Simulation summary

When adsorbed HCN on Pt(111) is calculated with rev-vdW-DF2, the shortest bond from adsorbate C to surface Pt is 2.03 Å, the shortest bond from adsorbate N to surface Pt is 2.02 Å, the C-H bond length within the adsorbate is 1.10 Å and the C-N bond length within the adsorbate is 1.25 Å.